Ca3Rh4Ga2 [C2/m] by DFT-r2SCAN => resistivity times mean free path along worst axis 42.1 ×10⁻¹⁶ Ω m²